[ωB97M-V//PBE0-D3(BJ)] gas-phase reaction AlMeCl2(AsH3) → AlMeCl2 + AsH3 (remark: this method missed its lab check): bond dissociation enthalpy at 298 K = 44.2 kJ/mol, reaction free energy at 298 K and 1 bar = 4 kJ/mol, reaction free energy at 500 K and 1 bar = -25 kJ/mol, reaction free energy at 700 K and 1 bar = -53 kJ/mol